Computed values

| formula | symmetry | method | result |
|---|---|---|---|
| BaSrSn | F-43m | GGA-PBEsol | G_Hill 11.84 GPa; Young's modulus (Voigt–Reuss–Hill average) 30.55 GPa; single-crystal elastic constant C11 46.41 GPa; single-crystal elastic constant C12 13.09 GPa; single-crystal elastic constant C44 9.40 GPa |
| tetragonal Ta8Co3Si | P422 | SevenNet-l3i5 (machine-learned potential) | G_Hill 46.25 GPa; Young's modulus (Voigt–Reuss–Hill average) 129.1 GPa; Γ-point frequency of the computational cell's topmost phonon branch 365.1 cm-1; energy relative to the composition-weighted average of Ta2Si and Ta2Co in their I4/mcm forms -9.972 meV per atom; ν (Hill average) 0.396; polycrystalline P-wave velocity 4.310 km s⁻¹ |